{"formula": "Pt2B", "sg": "P63/mmc", "case": "Ga substituting for Pt, 1 in 16", "xc": "HSE06", "energy of substitution [eV]": -0.7}
{"formula": "Sb4Te3", "sg": "R-3m", "case": "Al_{Sb} center (6-fold site), 1 in 16", "xc": "PET-OMAD-S (machine-learned potential)", "remark": "doubtful: it relaxed to a cell whose proportions differ from the given one's by over 8%", "energy of substitution [eV]": -0.4}
{"formula": "Hf2S", "sg": "P63/mmc", "case": "C substituting for S, 1 in 8", "xc": "r2SCAN", "energy of substitution [eV]": 2.4}
{"formula": "Hg3Tl2Se4", "sg": "C2/c", "case": "P_{Se} center (site 1 of 2), 1 in 16", "xc": "r2SCAN+D3(BJ)", "energy of substitution [eV]": 1.8}